First-principles data

AgTaF6 (P4_2/mcm, tetragonal), bromine dopant on a fluorine site (Br_F) (site 1 of 2), sublattice concentration 1/24 by SevenNet-l3i5+D3(BJ) (machine-learned potential) => substitution energy E_sub 2.50 eV
Ti2CF2 (P-3m1), neutral C vacancy, 35-atom cell by r2SCAN+D3(BJ) => average outward relaxation of the first-neighbor shell around the defect 0.004 Å, largest host-atom relaxation distance 0.024 Å
MnPt2O6 (P-31m, trigonal) by r2SCAN+rVV10 => hole conductivity effective mass (directional harmonic mean) 2.460 mₑ, Hill shear modulus 55.95 GPa, E_VRH 138.4 GPa, elastic stiffness constant C11 375.4 GPa, elastic stiffness constant C12 95.52 GPa, elastic stiffness constant C13 32.88 GPa
IrPt (R-3m), (10-11) surface, 7.1 Å film by DFT-PBEsol => WF 5.57 eV
Mg2Au9Zn (P4/mmm) by DFT-r2SCAN (remark: doubtful) => average DOS within approximately ±0.4 eV of the Fermi level 0.267 states/eV per atom
palmierite-type Ba3Nb2O8 (R-3m, rhombohedral), hydrogen dopant on an oxygen site (H_O) (2-fold site), sublattice concentration 1/16 by DD-r2SCANH => theoretical largest gap near EF 4.616 eV, total magnetic moment per cell 1 Bohr magnetons, max. atomic spin moment ms 0.488 Bohr magnetons
MgRu2Ge2 (P4/mbm, tetragonal), platinum dopant on a ruthenium site (Pt_Ru), sublattice concentration 1/12 by DFT-HSE06 (remark: doubtful: it includes the strain energy of another functional's geometry) => substitution energy E_sub -0.04 eV
Hf2WTiC4 (R3m), (11-20) surface, 7.9 Å film by HSE12s => WF 3.77 eV
Nb2W6Mo3(1 1 0) (C2/m, monoclinic), 13.2 Å thin film by DFT-r2SCAN => average DOS within approximately ±0.2 eV of the Fermi level 0.609 states/eV per atom
Ti4C3Sb (P63/mmc), N substituting for C (site 2 of 2), 16.7% N by revTPSS => average DOS within approximately ±0.4 eV of the Fermi level 0.474 states/eV per atom
CsLaPbF6 (P3, trigonal), neutral fluorine vacancy (V_F) (4-fold site), 27 atoms/cell by HSEsol => theoretical largest gap near EF 3.950 eV, theoretical gap between the highest occupied and lowest unoccupied levels 1.310 eV, total magnetic moment per cell 1 Bohr magnetons, max. atomic spin moment ms 0.114 Bohr magnetons
SrHSBr(11-20) (P6_3mc, hexagonal), 4.7 Å thin film by rev-vdW-DF2 => valence band maximum below the vacuum level 6.44 eV
MnBe5Te6 (Cm) by DFT-r2SCAN => aggregate compressional wave velocity VP 4.468 km/s, aggregate shear-wave velocity VS 2.578 km/s, elastic Debye temperature θD 295.2 K
YAgS2 (P212121), Br substituting for S (site 2 of 2), 1 in 16 by DFT-r2SCAN => substitution energy E_sub 1.16 eV
PdPS (P2_13, cubic) by PET-OMat-S (machine-learned potential) => lowest optical-branch frequency at the BZ center (negative for an imaginary mode) 108.6 cm⁻¹
CrRu3Pt2 (Pm, monoclinic) by PET-OMat-S (machine-learned potential) => formation energy per atom -0.05 eV atom⁻¹
Sn5Ge6Si5 (P1, triclinic), neutral tin vacancy (V_Sn) (site 1 of 5), 32-site supercell, all Δμ = 0 relative to the elemental phases by DFT (LDA) (remark: doubtful: it includes the strain energy of another functional's geometry) => defect formation energy 2.72 eV
Mg2NiAg (Fm-3m), neutral Mg vacancy, 32-atom cell, from the pure elements by DFT-HSE06 (remark: doubtful: it includes the strain energy of another functional's geometry) => defect formation energy 1.97 eV
Sr3Au2Sn2(0 0 1) (C2/m, monoclinic), 22.7 Å thin film by DFT-r2SCAN => WF 3.34 eV
YZnSn2 (P4/nmm), (100) surface, 6.5 Å film by DFT-HSE06 => WF 4.22 eV
VIr7 (Fm-3m, cubic), neutral iridium vacancy (Vac_Ir) (next to 12 Ir), 32-atom cell, Ir-rich growth conditions by optB86b-vdW (remark: doubtful: it includes the strain energy of another functional's geometry) => defect formation energy 2.04 eV
matlockite-type TbOCl by DFT-r2SCAN => max. atomic spin moment ms 5.886 Bohr magnetons
tetragonal BiOCl (P4/nmm, tetragonal), neutral oxygen vacancy (V_O), 24-site supercell, all Δμ = 0 relative to the elemental phases by r2SCAN+D3(BJ) => defect formation energy 4.24 eV
SrMgAl4 (P-3m1), Ag substituting for Mg, 1 in 9 by TM (remark: doubtful: it includes the strain energy of another functional's geometry) => substitution energy E_sub 0.55 eV